DFT results

Formula, Symmetry, Case, Method, Remark, Result
ZrB2, P6/mmm, Re migration by the interstitial mechanism, RPBE on r²SCAN geometries, not checked against measurements, "in-plane migration barrier, (001) plane 2.76 eV; migration barrier in all three dimensions 2.95 eV; energy cost of the true interstitial over the most stable form, where it replaces a host atom on its site 1.39 eV; interstitial migration energy E_m along a path that never takes a substitutional site 1.56 eV"
diffusion of the pair of substitutional Mg and a vacancy on Cu sites along the (211) twin boundary in θ-CuAl2, -, -, RPBE, "not checked against measurements; the defect's lowest form includes an antisite, and might come apart; a path might leave an antisite behind; a lower path may exist", "migration barrier along [011̄] 1.59 eV; migration barrier in the plane, perpendicular to [011̄] 1.59 eV; lowest-direction migration energy relative to bulk 0.65 eV; migration barrier in the easiest direction minus the bulk's, plus the segregation energy -0.17 eV"
titanium diboride (TiB₂), No. 191, beryllium interstitial migration, PBEsol on r²SCAN geometries, not checked against measurements, "in-plane migration barrier, (001) plane 0.40 eV; migration barrier in all three dimensions 1.23 eV; energy cost of the true interstitial over the most stable form, where it replaces a host atom on its site 0.15 eV; interstitial migration energy E_m along a path that never takes a substitutional site 0.25 eV"
TiAlN₂, No. 141, "beryllium–vacancy pair moving on the nitrogen sublattice, an ordered alloy", optB86b-vdW on r²SCAN geometries, not checked against measurements; activation energies built on it missed their lab check, "migration energy along [010] 2.16 eV; E_m (3D), upper bound 2.17 eV; energy of the highest solute–vacancy exchange transition state above the lowest-energy solute–vacancy pair 1.30 eV"